Computed values

W5Ta [Cmmm]
functional: MACE-MPA-0 (machine-learned potential)
B0: 355 GPa

Sr2ZrTiO6 [Pm]
functional: PBEsol
B0: 77 GPa

Al2CuTi [Fm-3m]
functional: PET-OMat-S (machine-learned potential)
B0: 111 GPa

cubic SrF2 [Fm-3m], started as fluorite
functional: PBEsol
B0: 74 GPa
measured: bulk modulus = 70 GPa (cubic, 293 K, polycrystal average from single-crystal data)